First-principles data

CdHg2ZnSTe3 (space group Amm2)
functional: GGA-PBEsol
ΔEf: -0.2 eV/atom

ordered Sn₀.₂Ge₀.₄Si₀.₄ (space group Imm2)
functional: DFT-LDA
ΔEf: 0.1 eV/atom